First-principles data

- Ni₄MgS₆ (space group R3̄), -1.5% uniaxial strain along [0001]: r2SCAN meta-GGA cell volume per atom 14.6 A^3/atom